Formula	Symmetry	System	Theory	Displacement Δz from the ideal bulk site along the outward normal of the vicinal surface [Å]	Average bond length change relative to bulk [%]	εd − EF (occupied states only) [eV]	Local magnetic moment [Bohr magnetons]
Co (cobalt)	Fm-3m, No. 225	kink in the close-packed A ledge with a square microfacet on the (111) surface plane, for the cobalt atom having 8 neighbors in a 2.94 Å radius, on the unreconstructed high-index (659) face with one kink every 8.6 Å and 8.1 Å wide terraces	PBEsol	-0.08	-1.4	-2.02	1.73